DFT results

With r2SCAN+rVV10, we obtain for hexagonal La(0001) on a cubic CaO(100) substrate a shortest distance across of 2.59 Å and an interface dipole of 2.43 eV.